Calculated properties

Compound & System & Method & Remark & Enthalpy at 298 K relative to the separated reactants [kJ/mol] \\
\hline
pre-reaction adduct for gas-phase formation of Hf(OH)Cl3 and SiCl(OSiH3)3 from HfCl4 and Si(OH)(OSiH3)3 & singlet; second reactant: a molecular model of a lone silanol; surface modeled: silica & PW6B95-D3(BJ)//ωB97X-D3(BJ) & not checked against measurements & -93.6 \\
pre-reaction complex of the gas-phase ligand exchange MoO2Br2 + AlH3 → MoH(O)2Br + AlH2Br & singlet & ωB97M-V//ωB97X-D3(BJ) & not checked against measurements & -73.9 \\
pre-reactive complex in the gas-phase insertion reaction of RhCl3 with SiCl2 to give Rh(SiCl3)Cl2 & singlet & PBE0-D3(BJ)//ωB97X-D3(BJ) & not checked against measurements; a ground state's spin is unsure & -133.7 \\
reactant complex of the gas-phase protolysis Cu(acac)2 + N2H4 → Cu(NH2NH)(acac) + Hacac & doublet; Hacac: acetylacetone (enol), acac: acetylacetonate & PW6B95-D3(BJ)//ωB97X-D3(BJ) & not checked against measurements & -40.1 \\
an intermediate of the gas-phase silylation RhCp(CO)2 + SiH4 → Rh(SiH3)(CO)2 + CpH & singlet, whose only reacting bonds are the old Rh-C and the new Rh-Si & ωB97M-V//ωB97X-D3(BJ) & not checked against measurements & 69.6 \\
pre-reaction complex of the gas-phase ligand exchange RhCl(CO)2 + BH3 → RhH(CO)2 + BH2Cl & singlet & ωB97M-V//ωB97X-D3(BJ) & not checked against measurements & -99.9 \\
the reactant complex of the gas-phase oxidative addition Ir(C2H4)Cp + SiH2Cl2 → Ir(SiH2Cl)(C2H4)CpCl & singlet & ωB97M-V//ωB97X-D3(BJ) & not checked against measurements & -59.9 \\
reactant complex of the gas-phase reaction Hf(N(CH3)2)3Cp + Si(NH2)4 → Hf(NHSi(NH2)3)(N(CH3)2)3 + CpH & singlet; second reactant: a molecular model of an amino group; surface modeled: silicon nitride & PW6B95-D3(BJ)//ωB97X-D3(BJ) & not checked against measurements & -30.1 \\
an intermediate of the gas-phase ligand exchange ScCl3 + AlH(CH3)2 → ScHCl2 + Al(CH3)2Cl & singlet, with both the old and the new bonds & PW6B95-D3(BJ)//ωB97X-D3(BJ) & not checked against measurements & -156.9 \\
the reactant complex of the gas-phase reaction HfCpCl3 + Si(OCH3)(OSiH3)3 → Hf(CH3O)CpCl2 + SiCl(OSiH3)3 & singlet; second reactant: a molecular model of a methoxy group; surface modeled: silica & r2SCAN-D4//ωB97X-D3(BJ) & not checked against measurements & -52.0 \\
post-reaction complex of the ligand exchange B(CH3)3 + AlCl3 → BCl(CH3)2 + Al(CH3)Cl2 in the gas phase & singlet & PBE0-D3(BJ)//ωB97X-D3(BJ) & not checked against measurements & -6.1 \\
the reactant complex of the gas-phase reaction Ru(EtCp)(dmpd) + Si(OH)(NH2)3 → Ru(OSi(NH2)3)(dmpd) + EtCpH & singlet; second reactant: a molecular model of a silanol on nitride; surface modeled: silicon nitride; EtCpH: 1-ethylcyclopentadiene, dmpd: 2,4-dimethylpentadienyl & ωB97M-V//ωB97X-D3(BJ) & not checked against measurements & -35.6 \\